Formula & System & Method & Remark & Adsorption energy (negative if bound) [eV] \\
\hline
SiCl4 adsorbed at the a-Si3N4 surface with 4.3 nm⁻² NH2 and 4.3 nm⁻² NH & adsorbed without dissociation, 0.86/nm² & rev-vdW-DF2//r²SCAN+rVV10 & not checked against measurements; one small patch, and a learned potential made the glass; the surface is metastable, as it has a lower form; a bond of the surface opens & -0.90 \\